{"compound": "diffusion of As along the fcc Cu Σ5 (210)[001] symmetric tilt GB", "method": "GGA-PBEsol", "remark": "the same calculation in r2SCAN missed its lab check; may depend on the cell's width", "As_Cu–V_Cu pair migration barrier along [12̄0] [eV]": 0.67}